La3Fe6Si2Ge in C2/m, monoclinic by r²SCAN -> formation energy from the elements -0.22 eV atom⁻¹